Calculated properties

r²SCAN+U shifted to the HSE06 gap predicts that KMnClF2 (P4/mmm) has an ordinary index n_o at 589 nm (E ⊥ c) of 1.56 and a refractive index along the c axis at 589 nm of 1.64. r²SCAN shifted to the HSE06 gap gives FrTaB₂O₆ (Pmn2₁, #31) a real part of the refractive index for E ∥ a at 589 nm of 1.80, a refractive index along the b axis at 589 nm of 1.83 and a refractive index along the c axis at 589 nm of 1.81. r²SCAN+U shifted to the HSE06 gap predicts that LaCrReO₆ (P-31c, #163) has an ordinary index n_o at 589 nm (E ⊥ c) of 2.46 and a refractive index along the c axis at 589 nm of 2.14. r²SCAN+rVV10 shifted to the HSE06 gap gives TlOsBr₆ (C2/c, #15) a 589 nm refractive index along an indicatrix axis inclined at 5° to a of 2.29, a refractive index along the b axis at 589 nm of 2.20 and an index of refraction at 589 nm almost perpendicular to the ab-plane of 2.61. r²SCAN+U shifted to the HSE06 gap predicts that CuCoAs₂O₇ (P1, #1) has a 589 nm refractive index along an indicatrix axis inclined at 18° to a of 1.90, a 589 nm refractive index for polarization 41° off the c-axis of 1.97 and a principal refractive index at 589 nm (32° from b) of 2.03. r²SCAN+rVV10 shifted to the HSE06 gap predicts that C₁₁H₁₄ClNOS (P2₁, #4) has a 589 nm refractive index for polarization 37° off the c-axis of 1.64, a refractive index along the b axis at 589 nm of 1.75 and a 589 nm refractive index along an indicatrix axis inclined at 49° to a of 2.16. r²SCAN+rVV10 shifted to the HSE06 gap predicts that SiH₂Br₂ (Fdd2, #43) has a real part of the refractive index for E ∥ a at 589 nm of 1.86, a refractive index along the b axis at 589 nm of 1.64 and a refractive index along the c axis at 589 nm of 1.76. r²SCAN+rVV10 shifted to the HSE06 gap gives Cm2PoS2 (P-3m1) an ordinary index n_o at 589 nm (E ⊥ c) of 3.04 and a refractive index along the c axis at 589 nm of 3.03. r²SCAN shifted to the HSE06 gap predicts that KVP2S7 (C2) has a refractive index along the c axis at 589 nm of 2.14, a refractive index along the b axis at 589 nm of 2.32 and a n(589 nm) for E ⊥ bc of 2.37. r²SCAN shifted to the HSE06 gap predicts that Ag₂MgPdF₆ (C2/m, #12) has a refractive index along the b axis at 589 nm of 1.78, a 589 nm refractive index along an indicatrix axis inclined at 26° to a of 1.79 and a 589 nm refractive index for polarization 42° off the c-axis of 1.87. r²SCAN shifted to the HSE06 gap predicts that CuMg2O3 (C2/m) has a 589 nm refractive index for polarization 37° off the c-axis of 1.78, a 589 nm refractive index along an indicatrix axis inclined at 24° to a of 1.95 and a refractive index along the b axis at 589 nm of 2.45. r²SCAN+rVV10 shifted to the HSE06 gap gives KPrTe₄ (P4/nbm, #125) an ordinary index n_o at 589 nm (E ⊥ c) of 4.68 and a refractive index along the c axis at 589 nm of 2.71. r²SCAN+rVV10 shifted to the HSE06 gap predicts that C17H22N2O2 (P1) has a principal refractive index at 589 nm (axis close to the bc-plane normal) of 1.74, a 589 nm refractive index for polarization 30° off the c-axis of 1.76 and a principal refractive index at 589 nm (27° from b) of 1.82. r²SCAN shifted to the HSE06 gap gives langasite-type La₃Ga₅HfO₁₄ an ordinary index n_o at 589 nm (E ⊥ c) of 1.92 and a refractive index along the c axis at 589 nm of 1.94. r²SCAN+U shifted to the HSE06 gap gives Sr2FeInO5 (Cmc21) a real part of the refractive index for E ∥ a at 589 nm of 2.04, a refractive index along the b axis at 589 nm of 2.01 and a refractive index along the c axis at 589 nm of 2.00. r²SCAN+rVV10 shifted to the HSE06 gap gives Ba2PAt (R-3m) an ordinary index n_o at 589 nm (E ⊥ c) of 2.82 and a refractive index along the c axis at 589 nm of 2.75. r²SCAN+rVV10 shifted to the HSE06 gap predicts that C₇H₁₆N₂O₉ (P2₁2₁2, #18) has a real part of the refractive index for E ∥ a at 589 nm of 1.46, a refractive index along the b axis at 589 nm of 1.66 and a refractive index along the c axis at 589 nm of 1.57. r²SCAN+U+rVV10 shifted to the HSE06 gap predicts that iron(II) hydrazinium sulfate (Fe(N₂H₅)₂(SO₄)₂) (P-1, #2) has a 589 nm refractive index for polarization 28° off the c-axis of 1.64, a principal refractive index at 589 nm (45° from b) of 1.66 and a 589 nm refractive index along an indicatrix axis inclined at 34° to a of 1.66. r²SCAN+rVV10 shifted to the HSE06 gap gives Cs3ScS3 (C2/m) a 589 nm refractive index for polarization 31° off the c-axis of 1.92, a refractive index along the b axis at 589 nm of 1.98 and a 589 nm refractive index along an indicatrix axis inclined at 44° to a of 2.01. r²SCAN+rVV10 shifted to the HSE06 gap gives RbInP₂Se₇ (C2, #5) a 589 nm refractive index for polarization 9° off the c-axis of 2.63, a refractive index along the b axis at 589 nm of 2.73 and a principal refractive index at 589 nm (axis close to the bc-plane normal) of 2.87. r²SCAN+rVV10 shifted to the HSE06 gap predicts that SnTe (R3m) has an ordinary index n_o at 589 nm (E ⊥ c) of 3.60 and a refractive index along the c axis at 589 nm of 3.87. Experiment gives SnTe (Fm-3m) a refractive index of 6.5 (at 1000 nm, 298 K). Experiment gives SnTe (rock salt, Fm-3m) a refractive index of 6.5 (300 K). r²SCAN shifted to the HSE06 gap gives Yb2TeO6 (P321) an ordinary index n_o at 589 nm (E ⊥ c) of 1.83 and a refractive index along the c axis at 589 nm of 1.81. r²SCAN+rVV10 shifted to the HSE06 gap predicts that C₁₈H₁₂CuIN₆S₂ (P-1, #2) has a 589 nm refractive index for polarization 46° off the c-axis of 1.83, a 589 nm refractive index along an indicatrix axis inclined at 9° to a of 1.93 and a principal refractive index at 589 nm (35° from b) of 2.24. r²SCAN shifted to the HSE06 gap predicts that Ba₁₁W₄O₂₃ (P1, #1) has a 589 nm refractive index along an indicatrix axis inclined at 30° to a of 2.04, a principal refractive index at 589 nm (39° from b) of 2.05 and a 589 nm refractive index for polarization 19° off the c-axis of 2.06. r²SCAN shifted to the HSE06 gap + SOC predicts that HgPoI (C2/m, #12) has a refractive index along the b axis at 589 nm of 2.74, a 589 nm refractive index for polarization 33° off the c-axis of 3.01 and a 589 nm refractive index along an indicatrix axis inclined at 39° to a of 4.43. r²SCAN+rVV10 shifted to the HSE06 gap gives C8H8Cl2N4Pd (P-1) a 589 nm refractive index along an indicatrix axis inclined at 45° to a of 1.75, a 589 nm refractive index for polarization 21° off the c-axis of 1.96 and a RI at 589 nm (⊥ ac plane) of 2.05. r²SCAN+U shifted to the HSE06 gap gives K₂CoBr₂F₂ (C2/m, #12) a 589 nm refractive index along an indicatrix axis inclined at 18° to a of 1.62, a 589 nm refractive index for polarization 13° off the c-axis of 1.69 and a refractive index along the b axis at 589 nm of 1.71. r²SCAN shifted to the HSE06 gap gives SrAcTcN₄ (P2₁/m, #11) an index of refraction at 589 nm almost perpendicular to the ab-plane of 2.51, a refractive index along the b axis at 589 nm of 2.53 and a 589 nm refractive index along an indicatrix axis inclined at 3° to a of 2.67. r²SCAN+rVV10 shifted to the HSE06 gap predicts that CsUSe₂F (P2₁/m, #11) has a 589 nm refractive index along an indicatrix axis inclined at 12° to a of 1.94, a 589 nm refractive index for polarization 28° off the c-axis of 2.17 and a refractive index along the b axis at 589 nm of 2.45. r²SCAN shifted to the HSE06 gap predicts that barium pyroborate (Ba₂B₂O₅) (P2₁/c, #14) has a refractive index along the b axis at 589 nm of 1.68, a 589 nm refractive index along an indicatrix axis inclined at 39° to a of 1.70 and a 589 nm refractive index for polarization 51° off the c-axis of 1.72. r²SCAN+rVV10 shifted to the HSE06 gap predicts that W2SeS3 (Pm) has a refractive index at 589 nm normal to the ab plane of 3.04, a refractive index along the b axis at 589 nm of 4.31 and a real part of the refractive index for E ∥ a at 589 nm of 4.33. r²SCAN+U+rVV10 shifted to the HSE06 gap gives CoGa₂Br₆Cl₂ (C2/m, #12) a refractive index along the b axis at 589 nm of 1.88, a 589 nm refractive index for polarization 19° off the c-axis of 1.88 and a 589 nm refractive index along an indicatrix axis inclined at 13° to a of 1.94.